Simulation summary

step HCHO* → CH₂* + O* on p-cymene-precovered Ru(0001) (0.6 p-cymene/nm²), 1.59 nm² cell, cymene: p-cymene by RPBE//rev-vdW-DF2 (remark: the clean surface's cell may differ in width) → change in apparent activation energy relative to the clean surface, both measured from the gas phase 0.11 eV
reaction Ni(iPr-dad)2* → Ni(CH3CH(CH3)NCHCHNC(CH3)CH3)(iPr-dad)* + H* on Al/Ni-terminated NiAl(110) precovered with 21.9 Ni per nm², 1.64 nm² cell, iPr-dad: 1,4-diisopropyl-1,4-diazabutadiene by r2SCAN+rVV10//rev-vdW-DF2 (remark: the same calculation in rev-vdW-DF2 missed its lab check on clean surfaces' barriers; may include the slab's own magnetism; it binds differently on the clean surface) → change in apparent activation energy relative to the clean surface, both measured from the gas phase -1.54 eV
reaction Si2Cl6* → 2 SiCl3* on Si-terminated PtSi(011) (axes b < a < c) precovered with 3.8 PF3 per nm², surface cell area 1.58 nm² by rev-vdW-DF2 (remark: this method missed its lab check on clean surfaces' barriers; the layer has a lower arrangement that the search missed; the surface itself rearranges; only an estimate, as no saddle converged; the clean surface's value is doubtful; it binds differently on the clean surface) → change in apparent activation energy relative to the clean surface, both measured from the gas phase 0.65 eV
reaction Rh(acac)(cod)* → Rh(CH3C(O)CHC(CH2)O)(cod)* + H* on Rh(111) precovered with 4.5 C2H5 per nm², 1.57 nm² cell, acac: acetylacetonate, cod: 1,5-cyclooctadiene by optB88-vdW//rev-vdW-DF2 (remark: the same calculation in rev-vdW-DF2 missed its lab check on clean surfaces' barriers; it binds differently on the clean surface) → change in apparent activation energy relative to the clean surface, both measured from the gas phase 2.24 eV
HCOOH* → HCO* + OH* over Ir(211) precovered with acetylacetonate at 1.6 nm⁻², 1.82 nm² cell, acac: acetylacetonate by RPBE//rev-vdW-DF2 (remark: the layer has a lower arrangement that the search missed; counts from the reactant's rearranged layer; the top may be too high, as its layer is in a higher form than the reactant's; the search may have missed a lower arrangement of the layer; the clean surface's cell may differ in width) → change in apparent activation energy relative to the clean surface, both measured from the gas phase 0.34 eV
elementary step SiHCl₃* → SiHCl₂* + Cl* on the Si termination of tetragonal WSi₂(112) at 12.9 nm⁻² O precoverage, surface cell area 1.24 nm² by rev-vdW-DF2 (remark: this method missed its lab check on clean surfaces' barriers; the surface itself rearranges; may include a further rebuilding of the surface; the barrier may be too low, as DFT didn't follow the whole path; it binds differently on the clean surface) → change in apparent activation energy relative to the clean surface, both measured from the gas phase 0.76 eV
the reaction Ti(N(CH3)2)2Cl2* + H* → Ti(N(CH3)2)2Cl* + HCl* on Si-terminated C54-TiSi2(111) precovered with 13.9 H per nm², 1.36 nm² cell by r2SCAN+rVV10//rev-vdW-DF2 (remark: the same calculation in rev-vdW-DF2 missed its lab check on clean surfaces' barriers; the barrier may be too high, as the path starts above the reactants' lowest state; the surface itself rearranges; the layer rearranges into a higher form than its reference, and a lower one may exist; may include a further rebuilding of the surface; it binds differently on the clean surface) → change in apparent activation energy relative to the clean surface, both measured from the gas phase 1.59 eV
reaction Si2Cl6* → 2 SiCl3* on Si-terminated tetragonal MoSi2(112) precovered with 3.0 (Cp) per nm², surface cell area 1.65 nm² by RPBE//rev-vdW-DF2 (remark: the surface itself rearranges; the layer rearranges into a higher form than its reference, and a lower one may exist; the search may have missed a lower arrangement of the layer; the clean surface's value is doubtful; DFT didn't follow the whole path; the clean surface's cell may differ in width; further bonds break past the saddle) → change in apparent activation energy relative to the clean surface, both measured from the gas phase 2.64 eV